Computed values

* monoclinic Li3Zn2In3Se4S4 (P21/m): r²SCAN+rVV10 bulk modulus 38 GPa